- YbZnSn(10-10) surface in P6_3mc, 15.9 Å thick layer: r²SCAN E_vac − EF 4.53 eV
- Zr2Pd4ZnAl in P-3m1, neutral zinc monovacancy (VZn), 72-atom host supercell: r2SCAN+D3(BJ) mean density of states in a window of roughly ±0.4 eV centred on EF 0.531 states/eV per atom